Simulation summary

[Boltzmann equation in r²SCAN+U+rVV10] molybdenum oxide trifluoride (space group Cm, monoclinic) (remark: without scattering by spins): lowest directional κ_L at 300 K (vdW-corrected r²SCAN+U) = 1.34 W m-1 K-1, lattice thermal conductivity anisotropy κ_max/κ_min at 300 K (r2SCAN+U, BTE) = 4.71, κ_l,avg (300 K, phonon BTE, r2SCAN+U) = 4.49 W m-1 K-1